[ωB97X-D3(BJ)] gaseous AsF2, name: arsenic difluoride: central atom–ligand distance d(As–F) = 1.732 Å, θ_F-As-F = 96 °
[ωB97X-D3(BJ)] gaseous AsFCl2, name: dichlorofluoroarsine: As-F internuclear distance = 1.729 Å, central atom–ligand distance d(As–Cl) = 2.152 Å, θ_Cl-As-Cl = 99 °, θ_Cl-As-F = 97 °